Simulation summary

Task: estimate the PBEsol result for P GB diffusion, Σ5 (001) twist boundary in fcc Rh (remark: the same calculation in r2SCAN missed its lab check).
Answer: relative energy of substitutional P, referenced to the most stable P state there 0.00 eV, energy of the P–vacancy complex on Rh sites above the most stable P configuration there 0.97 eV and relative stability of the P interstitial/interstitialcy (energy above the lowest-energy P state there) 0.03 eV